Calculated properties

At the r2SCAN+rVV10 level, SrB2O4 (Pbcn) shows a magnetic moment of 0.00 μB/atom.

At the DFT-r2SCAN level, Be4O3(SeO4) (P1) shows a magnetic moment of 0.00 μB/atom.

According to r2SCAN+rVV10, AgAlTe2 (silver aluminum telluride) (No. 115) has a magnetic moment of 0.00 μB/atom.

According to DFT-r2SCAN, W2Re2C (No. 164) has a magnetic moment of 0.00 μB/atom.

At the DFT-r2SCAN level, SrLaAlSiO6 (No. 216) shows a magnetic moment of 0.00 μB/atom.

At the DFT-r2SCAN level, SrCaZn2O4 (No. 14) shows a magnetic moment of 0.00 μB/atom.

According to DFT-r2SCAN, Mg2CoGaGe2 (P-4m2) has a magnetic moment of 0.00 μB/atom.

According to DFT-r2SCAN, Sc4MgHfOs4 (No. 123) has a magnetic moment of 0.00 μB/atom.

At the r2SCAN+rVV10 level, ZnGa2SiSb4 (No. 82) shows a magnetic moment of 0.00 μB/atom.

According to DFT-r2SCAN, AgSn2TeSe2 (I4/mmm) has a magnetic moment of 0.00 μB/atom.

According to DFT-HSE06, ZnBeSiTe4 (I-4) has a magnetic moment of 0.00 μB/atom.

At the r2SCAN+rVV10 level, Ba(IO3)2 (P21/c) shows a magnetic moment of 0.00 μB/atom.

At the DFT-r2SCAN level, Rh6Sn5Bi (No. 157) shows a magnetic moment of 0.00 μB/atom.

At the r2SCANh level, TiPdPb (No. 216) shows a magnetic moment of 0.00 μB/atom.

According to vdW-DF3-opt2, Ba3Pd3Al2 (No. 189) has a magnetic moment of 0.00 μB/atom.

At the DFT-r2SCAN level, KFeS2 (potassium dithioferrate) (No. 61) shows a magnetic moment of 0.00 μB/atom.

At the DFT-r2SCAN level, delafossite silver aluminate (No. 166) shows a magnetic moment of 0.00 μB/atom.

At the vdW-DF-cx level, RhTe2 (R-3m) shows a magnetic moment of 0.00 μB/atom.

According to r2SCAN+rVV10, Ru2NbIn (No. 225) has a magnetic moment of 0.00 μB/atom.

According to rev-vdW-DF2, Ge2SeS (R3m) has a magnetic moment of 0.00 μB/atom.

At the r2SCAN+rVV10 level, AgBi4Cu3O4Se4 (No. 111) shows a magnetic moment of 0.00 μB/atom.

According to DFT-r2SCAN, Si2Te3 (silicon telluride) (No. 5) has a magnetic moment of 0.00 μB/atom.

According to r2SCAN+rVV10, Ba4InSb3O12 (I41/amd) has a magnetic moment of 0.00 μB/atom.

According to DFT-r2SCAN, Ni4Ge5Te3 (P-1) has a magnetic moment of 0.00 μB/atom.

According to DFT-r2SCAN, Ag6MgGe2O6 (No. 162) has a magnetic moment of 0.00 μB/atom.

At the DFT-r2SCAN level, PtIrO2 (No. 166) shows a magnetic moment of 0.00 μB/atom.

At the DFT-r2SCAN level, Mg2ZnN2 (No. 156) shows a magnetic moment of 0.00 μB/atom.

According to DFT-r2SCAN, Ni2PdP (No. 63) has a magnetic moment of 0.00 μB/atom.

At the DFT-r2SCAN level, LiGaTi2O6 (No. 162) shows a magnetic moment of 0.00 μB/atom.

According to DFT-r2SCAN, HgSiF6 (mercury(II) hexafluorosilicate) (No. 225) has a magnetic moment of 0.00 μB/atom.

According to DFT-r2SCAN, MgB2C2 (No. 58) has a magnetic moment of 0.00 μB/atom.

According to optB86b-vdW, Ni2In-type Cs2Pt (P63/mmc) has a magnetic moment of 0.00 μB/atom.